Computed values

| compound | method | average DOS within approximately ±0.4 eV of the Fermi level [states/eV per atom] |
|---|---|---|
| orthorhombic VIr | vdW-DF-cx | 0.754 |